Calculated properties

Within TPSS, ZnFe<sub>4</sub>Ta (F-43m) is found to have a calculated bandgap of 0.00 eV.
NbTaO<sub>5</sub> (Pmc2<sub>1</sub>) was studied in HSE06, where its calculated direct band gap equals 3.988 eV.